Calculated properties

PBEsol gives MgGa₂GeN₄ (I-4) (-0.75% equibiaxial strain in (001)) a lattice constant a of 4.470 Å, a lattice constant c of 9.172 Å, a density of 5.299 g/cm³, a mean distance to the nearest neighbour of 1.915 Å, a shortest distance from Ge to its first shell of neighbours of 1.876 Å and a longest distance from Ge to its first shell of neighbours of 1.876 Å.
r2SCAN+D3(BJ) gives TaNbSeSTe₂ (P3m1) (under 4 GPa pressure) a lattice constant a of 3.474 Å, a lattice constant c of 25.53 Å, a density of 7.966 g/cm³, a mean distance to the nearest neighbour of 2.599 Å, a shortest distance from S to its first shell of neighbours of 2.453 Å and a longest distance from S to its first shell of neighbours of 2.457 Å.
PBE predicts that hexagonal nickel(II) sulfide (+1.2% equibiaxial strain in (0001)) has a lattice constant a of 3.492 Å, a lattice constant c of 5.136 Å, a density of 5.556 g/cm³, a mean distance to the nearest neighbour of 2.390 Å, a shortest distance from S to its first shell of neighbours of 2.390 Å and a longest distance from S to its first shell of neighbours of 2.390 Å. Measurements on unstrained NiS (NiAs type, P63/mmc) find a density of 5.5 g/cm³. Measurements on unstrained NiS (β, B8, P63/mmc) find a = 3.42, c = 5.3 Å.
PBEsol gives molybdenum chromium silicide (Mo₃Cr₃Si₂) (R32) a lattice constant a of 6.627 Å, a lattice constant c of 8.106 Å, a density of 8.079 g/cm³, a mean distance to the nearest neighbour of 2.399 Å, a shortest distance from Cr to its first shell of neighbours of 2.342 Å and a longest distance from Cr to its first shell of neighbours of 2.881 Å.
PBE predicts that Hf₂HF (P-4m2) (under 6 GPa pressure) has a lattice constant a of 3.206 Å and a density of 11.65 g/cm³.
PBE+D3(BJ) gives zinc mercury iodide (ZnHgI₄) (P-4m2) (+2.4% equibiaxial strain in (001)) a lattice constant a of 4.360 Å, a lattice constant c of 12.12 Å, a density of 5.576 g/cm³, a mean distance to the nearest neighbour of 2.748 Å, a shortest distance from Zn to its first shell of neighbours of 2.664 Å and a longest distance from Zn to its first shell of neighbours of 2.664 Å.
PBE+D3(BJ) predicts that NbWS₂Se₂ (P-6m2) (-1% equibiaxial strain in (0001)) has a lattice constant a of 3.257 Å, a lattice constant c of 12.30 Å, a density of 7.325 g/cm³, a mean distance to the nearest neighbour of 2.494 Å, a shortest distance from Nb to its first shell of neighbours of 2.455 Å and a longest distance from Nb to its first shell of neighbours of 2.455 Å.
PBE+U gives GdZn3As3 (Pnma) a lattice constant a of 12.60 Å, a lattice constant b of 4.053 Å and a lattice constant c of 11.50 Å.